First-principles data

| compound | symmetry | system | functional | remark | energy relative to the P$\bar{3}$m1 phase [meV per atom] |
|---|---|---|---|---|---|
| Zn2InSb2 | I4/mmm | - | sX-LDA | doubtful: it includes the strain energy of another functional's geometry | 88.93 |
| Mg$_{2}$Cu | #123 | - | AM05 | doubtful: it includes the strain energy of another functional's geometry | -50.68 |
| NiAs-type MgTe | P63/mmc | - | LDA | doubtful: it includes the strain energy of another functional's geometry | -77.66 |
| PdAuAl$_{2}$ | #225 | - | r2SCAN+rVV10 | doubtful: it includes the strain energy of another functional's geometry | -115.5 |
| Ti$_{6}$In$_{2}$O | #225 | - | optB88-vdW | doubtful: it includes the strain energy of another functional's geometry | 9.45 |
| MoCoGaC | #186 | - | HISS | - | -8.92 |
| Ge$_{3}$Sn$_{4}$ | #12 | - | TM | doubtful: it includes the strain energy of another functional's geometry | 9.41 |
| NiO2 | Fm-3m | - | LDA | doubtful: it includes the strain energy of another functional's geometry | 411.8 |
| SrTiV2O8 | P-3m1 | started as P-3 | LDA | doubtful: it includes the strain energy of another functional's geometry | 0.01 |
| SbS | #186 | - | OFR2 | doubtful: it includes the strain energy of another functional's geometry | 441.1 |
| Sr$_{3}$As$_{2}$ | #167 | - | PBEsol | - | 26.79 |
| TiCuB | #63 | - | AM05 | doubtful: it includes the strain energy of another functional's geometry | -206.5 |
| SrAg$_{2}$Te$_{2}$ | #15 | - | MACE-MPA-0 (machine-learned potential) | - | 50.73 |
| Au$_{3}$In$_{2}$ | #70 | - | rSCAN | doubtful: it includes the strain energy of another functional's geometry | 72.32 |
| PtAuPb$_{2}$ | #166 | - | RPA@r2SCAN | - | 116.7 |
| Sc$_{2}$CI$_{2}$ | #166 | initial symmetry R$\bar{3}$m | LDA | - | 0.89 |
| ZnAs2 | I4122 | - | RPA@r2SCAN | - | -266.2 |